DFT results

When the (11-20) surface of PdPtGe [P3m1] (4.1 Å film) is calculated with HSE, the work function is 4.9 eV.
When the (100) surface of Y4CoAg [C2/c] (4.1 Å film) is calculated with BEEF-vdW, the work function is 3.0 eV.
When the (11-20) surface of CoPd3 [R-3m] (5.4 Å film) is calculated with GAM, the work function is 4.6 eV.
When a (0001) film of Au2In3 (about 13 Å thick) is calculated with GAM, the work function is 3.6 eV.
We ran HISS on the (100) surface of AgIn [P21/m] (6.5 Å film) and found that its work function is 4.0 eV.
We ran r²SCAN on the (110) surface of Au2GaSb [I-42d] (9.6 Å film) (remark: doubtful: the cell's symmetry or starting geometry may have kept it from a lower structure) and found that its work function is 4.7 eV.
We ran GGA-PBEsol on the (11-20) surface of Mn3Co3Si2 [R3m] (9.8 Å film) (remark: doubtful: the cells may be in different spin or electronic states, so their differences needn't come from the stated change) and found that its work function is 4.9 eV.
We ran BEEF-vdW on a (100) slab of WRh2Cu (about 8 Å thick ({110} on the underlying tetragonal axes), with Ag for the outermost Cu) and found that its work function is 5.0 eV.
We ran HSE on the (001) surface of Tl2HgSiTe4 [I-42m] (7.0 Å film) (remark: doubtful) and found that its work function is 5.2 eV.
We ran BEEF-vdW on the (0001) surface of MgNi2Cu3 [R-3m] (18.8 Å film) and found that its work function is 4.3 eV.
When the (110) surface of Cu5Al4 [I4/mmm] (16.7 Å film) is calculated with HISS, the work function is 4.5 eV.
We ran LDA on the (100) surface of stannite Cu2FeSnS4 (13.5 Å film) (remark: not the ground state) and found that its work function is 5.3 eV.
We ran HSEsol on a (010) film of Mn2Rh3Ge (about 13 Å thick (on the ordered crystal's own axes), with Re for the outermost Mn) (remark: doubtful: the result may owe much to the strain of another method's geometry) and found that its work function is 5.1 eV.
We ran PBEsol+SOC on the (110) surface of CoFe [Pm-3m] (4.0 Å film) and found that its work function is 4.9 eV.
We ran HISS on the (11-20) surface of SrCu3 [P63/mmc] (10.4 Å film) and found that its work function is 3.1 eV.
We ran r²SCAN on the (110) surface of Sr3CaZn2 [P4/mmm] (10.9 Å film) and found that its work function is 2.7 eV.
We ran HSE12s on the (100) surface of TiTa2NbC4 [I-4m2] (6.6 Å film) and found that its work function is 3.3 eV.
When the (100) surface of Au4Cu3 [I4/mmm] (4.4 Å film) is calculated with r²SCAN+SOC, the work function is 4.7 eV.
We ran r²SCAN+rVV10 on the (110) surface of MgScHfFe [P4mm] (10.8 Å film) and found that its work function is 3.8 eV.
We ran r²SCAN+rVV10+SOC on the (100) surface of Ta2PtPd4 [C2/m] (8.9 Å film) and found that its work function is 4.6 eV.
We ran r²SCAN on the (10-10) surface of Sc3CoGa3Sn2 [P-62m] (6.0 Å film) and found that its work function is 4.0 eV.
When the (11-20) surface of Ba2AgCu [R3m] (9.2 Å film) is calculated with r²SCAN, the work function is 2.5 eV.
We ran PBEsol+SOC on the (110) surface of Hf2MnRh [Fm-3m] (4.5 Å film) and found that its work function is 4.1 eV.
When the (100) surface of Pd2Au8Al [C2/m] (20.7 Å film) is calculated with r²SCAN, the work function is 4.8 eV.